DFT results

SnSi4C5 (P3m1), biaxially strained by +1.5% in the (0001) plane, cell otherwise fixed by GFN1-xTB (tight binding) => conduction-band effective mass 0.59 m₀